First-principles data

According to r2SCAN+rVV10, an unsupported 8-cation-layer ZrO₂ (011) slab cleaved from the monoclinic P21/c phase (1 added O (peroxo) per side per 38 Å² cell) (remark: not checked against measurements) has a surface stress along the cell's 5.13 Å edge (positive if tensile) of -0.13 N/m, a surface stress perpendicular to the cell's 5.13 Å edge (positive if tensile) of 3.75 N/m and a magnitude of the shear surface stress along the cell's 5.13 Å edge of 0.69 N/m.